First-principles data

According to ωB97X-D3(BJ), a reaction intermediate of RuF5 + Al(CH3)2Cl → RuClF4 + Al(CH3)2F (ligand exchange, gas phase) (quartet, with both the old and the new bonds) has a Al-F distance (bond that the reaction forms) of 1.77 Å and a Al-F Mayer bond order (bond that the reaction forms) of 0.70.
At the ωB97X-D3(BJ) level, the product-side complex on the gas-phase ligand-exchange pathway from Ir(CH3)F5 + Al(CH3)3 to Ir(CH3)2F4 + Al(CH3)2F (quartet electronic state) shows a Al-F distance (bond that the reaction forms) of 1.67 Å and a Al-F Mayer bond order (bond that the reaction forms) of 1.07.
At the ωB97X-D3(BJ) level, the reactant adduct in the vapor-phase protolysis step Al(OH)2F + H2O → Al(OH)3 + HF (multiplicity = 1) shows a Al-F distance (bond that the reaction breaks) of 1.67 Å, a Al-F Mayer bond order (bond that the reaction breaks) of 1.06, a H-O distance (bond that the reaction breaks) of 0.97 Å, a H-O Mayer bond order (bond that the reaction breaks) of 0.94, a Al-O distance (bond that the reaction forms) of 1.96 Å and a Al-O Mayer bond order (bond that the reaction forms) of 0.54.
According to ωB97X-D3(BJ), the reactant adduct in the vapor-phase ligand-exchange step SiF2(CH3)2 + Al(CH3)3 → SiF(CH3)3 + Al(CH3)2F (multiplicity = 1) has a Al-F distance (bond that the reaction forms) of 2.09 Å and a Al-F Mayer bond order (bond that the reaction forms) of 0.25.